Calculated properties

* YAl3 in P6_3/mmc, interstitial nitrogen: RPBE + defect scattering theory (remark: not checked against measurements) orientationally averaged specific residual resistivity (dilute limit) 42.5 μΩ cm per at.%
* MgO, arsenic replacing magnesium, charge +1, no free-carrier scattering, 1e20 defects/cm³: PBEsol (partly with r2SCAN force constants) + T-matrix and Boltzmann transport (remark: the same calculation in r2SCAN missed its lab check on dopants that give free carriers; the defect's scattering is probably a little low) ⟨τph-def⁻¹⟩ at 2 THz 0.54 ns⁻¹, ⟨τph-def⁻¹⟩ at 3 THz 4.1 ns⁻¹, ⟨τph-def⁻¹⟩ at 4 THz 49 ns⁻¹, ⟨τph-def⁻¹⟩ at 6 THz 92 ns⁻¹, ⟨τph-def⁻¹⟩ at 8 THz 84 ns⁻¹, ⟨τph-def⁻¹⟩ at 12 THz 140 ns⁻¹
* bare Cu(111), Ru atom (in C8H8O2Ru; bonded to 6 C, and to 3 Cu of the surface) of reacted tricarbonyl(1,3-cyclohexadiene)ruthenium (split into C8H8O2Ru (on Cu) and CO (on Cu)), coverage 1.14 per nm²: r2SCAN on r2SCAN+rVV10 geometries (remark: other products may be lower) atoms-in-molecules (AIM) charge on Ru in the ground state 0.50 e, Bader charge of Ru with the core hole (hole charge included) 0.15 e, change in adsorbate Bader electron population from the ground state to the core-hole state (overestimates electron transfer) 0.93
* gaseous AsO2(OH), name: hydroxodioxoarsenic: CCSD(T)//ωB97X-D3(BJ) (remark: not checked against measurements) vertical ionization energy 12.16 eV, adiabatic ionisation energy 11.61 eV, vertical electron affinity 0.82 eV, adiabatic electron affinity 2.27 eV, vertical electron detachment energy of the anion 3.28 eV